Computed values

Zr2InN (space group R3m) by PET-OMAD-S (machine-learned potential) (remark: without LO-TO splitting) -> top optical phonon 512 cm⁻¹
Ni2CuGa (space group I4/mmm) by RPA@r2SCAN -> energy of formation -0.28 eV per atom
ZrAuGa (space group F-43m) by rSCAN -> volume 20.5 Å³ per atom
Pb3Cd2S5 (space group R-3m) by Hartree-Fock+SOC -> calculated band gap 5.69 eV